{"formula": "Pb2HfZrO6", "sg": "Cm", "xc": "DFT-HSE06", "valence band complexity factor Nv*K* from HSE06": 1.1, "HSE06 hole effective mass along the lightest direction [mₑ]": 0.38, "HSE06 hole effective mass along the heaviest direction [mₑ]": 1.02, "minimum vertical separation between the two highest valence bands near the VBM (HSE06) [eV]": 0.15, "assured hole Fermi surface complexity factor (HSE06)": 1.1, "assured valence-band density of states effective mass at the HSE06 level [mₑ]": 0.67}
{"formula": "Mg1 Te2 Zn1", "sg": "#115", "xc": "r²SCAN+rVV10", "shear modulus μ [GPa]": 17, "E [GPa]": 46}
{"formula": "Ga3 Zr2", "sg": "#43", "xc": "r²SCAN+rVV10", "density [g/cc]": 7.32, "E_hull (compound itself excluded from the hull) [meV atom⁻¹]": -3, "cohesion energy [eV/atom]": 4.92, "density of states at the Fermi level [per eV per atom]": 0.46}
{"formula": "Bi1 C1 Y3", "sg": "#221", "xc": "DFT-r2SCAN", "calculated band-gap energy [eV]": 0.0}
{"formula": "Zn2BeO3", "sg": "Imm2", "xc": "DD-r²SCANH with spin-orbit coupling", "DD-r²SCANH Eg(min. direct) − Eg(fundamental) [eV]": 0.00}
{"formula": "Li1 Se2 Zr1", "sg": "#164", "xc": "r²SCAN+rVV10", "magnetic moment [μB per atom]": 0.0}
{"formula": "LaBi5O9", "sg": "Cm", "xc": "r²SCAN+rVV10", "calculated band-gap energy [eV]": 1.5}
{"formula": "B1 Bi1 S4 Sr1", "sg": "#12", "xc": "DFT-HSE06", "remark": "relaxed again to a c axis 15% longer than its try's", "HSE06 maximum zone-center phonon frequency without the non-analytical term correction [cm^-1]": 901, "HSE06 Raman efficiency of the most intense line above 50 cm⁻¹ [10⁻⁹ per cm and steradian]": 1248.7, "total Raman dS/dΩ (HSE06, non-LO modes with ω > 50 cm⁻¹) [10⁻⁹ per cm and steradian]": 5152.3, "strongest-peak-to-total Raman area ratio A_peak/A_total (HSE06) [%]": 24}
{"formula": "As2 F2 Mg1 O8 V2", "sg": "#1", "xc": "r²SCAN+U", "magnetic moment [μB per atom]": 0.0}
{"formula": "BaSrNiWO6", "sg": "F-43m", "xc": "r²SCAN+U", "mean sound velocity (Debye average) [km/s]": 3.69, "maximum speed of sound in any direction [km/s]": 6.06, "minimum sound velocity over all directions [km/s]": 3.08, "Zac (polycrystalline) [MRayl]": 43.4, "minimum lattice thermal conductivity at room temperature (Cahill model) [W m-1 K-1]": 1.10}
{"formula": "As1 Be1 P1 Sn1", "sg": "#9", "xc": "DFT-HSE06", "calculated direct band gap [eV]": 1.52}
{"formula": "Cu1 La1 Mg4", "sg": "#189", "xc": "DFT-r2SCAN", "density [g/cc]": 3.57, "E_hull (compound itself excluded from the hull) [meV atom⁻¹]": 11, "cohesion energy [eV/atom]": 2.57, "density of states at the Fermi level [per eV per atom]": 0.64}